| compound | space group | functional | modulus of rigidity (G) [GPa] | Young modulus [GPa] |
|---|---|---|---|---|
| K2MgB4N4H20 | I41/a | r2SCAN | 6 | 15 |
| Rh4Pd2Be5 | I4/mmm | r2SCAN | 108 | 278 |
| SrLaBiTe | F-43m | r²SCAN+rVV10 | 26 | 64 |
| KZn3InSe5 | P212121 | r2SCAN | 22 | 56 |
| Zr5Pb3O | P63/mcm | r2SCAN | 49 | 129 |
| Sc8ThGe2S8 | Cmcm | r2SCAN | 58 | 143 |
| PbTiO4 | Pca21 | r²SCAN+rVV10 | 67 | 178 |
| monoclinic copper niobate | - | r2SCAN | 59 | 153 |